Calculated properties

Within r2SCAN, La₂Mn₂Br [#194] is found to have a magnetic moment per atom of 0.00 Bohr magnetons per atom.
Au5SeS2 [C2/m] was studied in r²SCAN+D4, where its E_form equals -0.06 eV atom⁻¹.
SrCrHO₂ [#152] was studied in PBE, where its E_form equals -1.80 eV atom⁻¹.
CeAsS [#129] was studied in PBE, where its E_form equals -1.57 eV atom⁻¹.
LaNi2B3 [C2/m] was studied in PBE, where its E_form equals -0.43 eV atom⁻¹.
Within r²SCAN+rVV10, CsBCl₄ [#62] is found to have a ρ of 2.84 g/cc, an energy above the convex hull of competing phases of -91 meV atom⁻¹ and a cohesive energy of 3.71 eV atom⁻¹.
Pb2MnFeO6 [I4mm] was studied in r²SCAN+rVV10, where its magnetic moment per atom equals 0.71 Bohr magnetons per atom.
CsAgNiF₆ [#74] was studied in r²SCAN+U, where its ρ equals 4.66 g/cc and its DOS at E_F equals 0.152 per eV per atom.